First-principles data

According to DFT-PBEsol, an isolated Ru adatom at the A step of stepped Ru(0001), the step having a square microfacet and Al in every third edge site (remark: the same calculation in r2SCAN+rVV10 missed its lab check on barriers; a lower route may have been missed; the added element's arrangement is assumed) has an E_a for hopping on the upper terrace of 0.795 eV, a diffusion barrier for hopping along the lower step edge of 1.563 eV and a step-descent barrier by exchange, from the upper step edge of 0.525 eV.

At the DFT-PBEsol level, an isolated Ag adatom at the A-type step (square microfacet) of Pd(111) (remark: the same calculation in r2SCAN+rVV10 missed its lab check on barriers) shows an E_a for hopping on the upper terrace of 0.090 eV, a diffusion barrier for hopping along the lower step edge of 0.331 eV, an E_a for step descent by hopping (initial state at the upper step edge) of 0.445 eV, an Ehrlich-Schwoebel (ES) barrier, hopping mechanism, as descent saddle minus terrace saddle of 0.362 eV, a step-descent barrier by exchange, from the upper step edge of 0.686 eV and an E_ES (exchange), descent saddle relative to terrace saddle of 0.603 eV.